Simulation summary

Task: estimate the r2SCAN result for V2Ni3Ru3 (Pmmm).
Answer: Fermi-level density of states 0.67 per eV per atom

Task: estimate the r2SCAN result for Ag3TiBr2F6 (C2/m).
Answer: Fermi-level density of states 0.41 per eV per atom